Calculations on Sr2SH2 in I4/mmm with N12 (remark: doubtful) yield a direction-averaged hole mass mh (harmonic mean) of 1.269 m₀.
With TM, we obtain for LiYTe2 in P3m1 a direction-averaged hole mass mh (harmonic mean) of 0.387 m₀.
With DFT-PBEsol, we obtain for Al2PAs in R-3m a direction-averaged hole mass mh (harmonic mean) of 0.240 m₀, a modulus of rigidity (Hill average) of 38.21 GPa, a VRH Young's modulus of 97.25 GPa, an elastic stiffness constant C11 of 128.3 GPa and an elastic stiffness constant C12 of 44.85 GPa.
With AM05, we obtain for Cu6AsN in Fm-3m a direction-averaged hole mass mh (harmonic mean) of 0.332 m₀ and a frequency of the highest optical mode at Γ in the computed cell of 626.0 1/cm.
With DFT (LDA), we obtain for Ga5P2AsSb2 in I-4m2 a direction-averaged hole mass mh (harmonic mean) of 0.083 m₀.
Calculations on FrKBr2 in R-3m with DFT-PBEsol yield a direction-averaged hole mass mh (harmonic mean) of 1.243 m₀, a modulus of rigidity (Hill average) of 6.37 GPa, a VRH Young's modulus of 16.49 GPa, an elastic stiffness constant C11 of 20.49 GPa and an elastic stiffness constant C12 of 7.53 GPa.
With DFT (r2SCAN), we obtain for Cu3AgGe2S4Te2 in P1 a direction-averaged hole mass mh (harmonic mean) of 0.240 m₀, a frequency of the highest optical mode at Γ in the computed cell of 387.2 1/cm and a ΔE_mix vs. Imm2 Ag2GeS2Te and Imm2 Cu2GeS2Te of 4.029 meV atom⁻¹.
With OFR2, we obtain for ScInAlN3 in P3m1 a direction-averaged hole mass mh (harmonic mean) of 0.690 m₀.